Computed values

With HSE06 (partly with r²SCAN force constants) + T-matrix and Boltzmann transport, we obtain for Ge on C's site in 3C-SiC [F-43m] (neutral, 1e20 defects/cm³) (remark: the same calculation in r2SCAN missed its lab check; may not be converged in the phonon mesh) a LTC at room temperature with the defect modelled solely by its mass difference ΔM of 246 W/m-K and a phonon thermal conductivity at room temperature with defect-induced force-constant changes but no mass difference of 350 W/m-K.

Calculations on the As_N defect in wurtzite AlN (q = +1, spin 1/2, defects at 1×10²⁶ m⁻³, phonon-electron scattering omitted, mean over crystal directions) with PBEsol (partly with r²SCAN force constants) + T-matrix and Boltzmann transport (remark: the same calculation in r2SCAN missed its lab check on dopants that give free carriers; leaves out scattering by the defect's spin or reorientation; from a small supercell, whose images affect the defect strongly; sensitive to a small gap between the defect's levels) yield a LTC at room temperature with the defect modelled solely by its mass difference ΔM of 151 W/m-K.